Calculated properties

Within HSE, Ba₃Cr₂O₆ [R3̄c, No. 167] is found to have a calculated smallest direct gap of 4.05 eV.
Ra₃MgNb₂O₉ [P3̄m1, No. 164] was studied in HSE, where its calculated smallest direct gap equals 4.43 eV, its calculated band gap with SOC equals 4.24 eV and its calculated direct band gap with SOC equals 4.24 eV.
RbFe2PdCl8 [C2/m] was studied in HSE, where its calculated smallest direct gap equals 1.56 eV.
Within r²SCAN+U+rVV10, K₃Na₃MnBr₈ [R3̄m, No. 166] is found to have a calculated smallest direct gap of 4.16 eV.
NiReF₆ [P1̄, No. 2] was studied in HSE, where its calculated smallest direct gap equals 4.04 eV.
K3Bi3TiS8 [R-3m] was studied in HSE, where its calculated smallest direct gap equals 2.01 eV, its calculated band gap with SOC equals 1.82 eV and its calculated direct band gap with SOC equals 1.82 eV.
Within r²SCAN+rVV10, CaAgSb [F-43m] is found to have a calculated smallest direct gap of 0.70 eV and a calculated band gap with SOC of 0.09 eV.
Within HSE, Rb2CaVF6 [Fm-3m] is found to have a calculated smallest direct gap of 3.57 eV.
Measurements on YFeO3 (Pnma) find a band gap of 2.6 eV and a band gap of 2.6 eV (n-type). h-yttrium orthoferrite [P6₃/mmc, No. 194] was studied in GW (G0W0@r²SCAN), where its calculated smallest direct gap equals 2.35 eV, its calculated band gap with SOC equals 2.30 eV, its Z factor at the valence band edge equals 0.69 and its CBM quasiparticle weight Z equals 0.64.
Within HSE, ReSe₂Cl₁₂ [Fdd2, No. 43] is found to have a calculated smallest direct gap of 2.62 eV.
C₁₂H₂₄CoN₁₈O₁₀ [P1̄, No. 2] was studied in HSE, where its calculated smallest direct gap equals 3.70 eV.
Within HSE, In₃ICl₂ [I4/mmm, No. 139] is found to have a calculated smallest direct gap of 1.05 eV, a calculated band gap with SOC of 1.02 eV and a calculated direct band gap with SOC of 1.02 eV.